Calculated properties

Within GGA-PBEsol, V5S4 in I4/m is found to have a DOS within ~0.4 eV of EF of 0.618 states/eV per atom.